- MgCd2O3 (Cmc21), Ag substituting for Cd, 1 in 12: LDA total magnetic moment per cell 1 Bohr magnetons, largest local spin magnetic moment μ_spin 0.347 Bohr magnetons
- ordered YTe0.5Se0.5 (R3m), substitutional chlorine on the selenium site (Cl(Se)), 1 in 7: HSE06 near-Fermi-level density of states (DOS, window half-width ≈ 0.4 eV) 0.372 states/eV per atom
- RhCoAs2P2 (Pc): r2SCAN0 calculated energy band gap 1.6 eV
- InZnGeAs3 (Cm): PBEsol θD from the mean sound velocity 282.3 K